DFT results

Task: estimate the r²SCAN result for Y5VB6C3 in P3m1 (remark: the magnetic order is undecided).
Answer: net magnetic moment 0.02 μB per atom

Task: estimate the r²SCAN+U result for K2Co(SeO3)2 in C2/m (remark: the magnetic order is undecided).
Answer: net magnetic moment 0.27 μB per atom